Compound; Symmetry; System; Theory; Remark; Result
VCr2CoRh4; I4/mmm; -; DFT (PBEsol); doubtful; "density of states within about 0.4 eV of the Fermi level 1.146 states/eV per atom; spin polarisation near the Fermi level 18.22 %; largest spin moment on one atom 1.418 μB; energy of mixing from VCr2Rh5 and VCr2Co5 in the I4/mmm structure 16.38 meV/atom"
wurtzite-stannite Cu2MgSiSe4; -; point defect Co_{Cu}, 1 out of 8; r2SCAN+rVV10; doubtful: it includes the strain energy of another functional's geometry; substitution energy 0.68 eV
NiBiSe; -; (001) film, about 9 Å thick, with As for the outermost Bi; DFT (PBEsol); -; "mean distance to the nearest neighbour 2.416 Å; height between the outermost atoms 7.468 Å; distance from a replaced site to the nearest atom of the rest of the film 2.340 Å"
Nb3Mo3CoAl; R3; -; PBEsol+DMFT; -; "largest lasting moment of a d shell in the paramagnet 0.599 μB; largest instantaneous moment of a d shell 1.776 μB"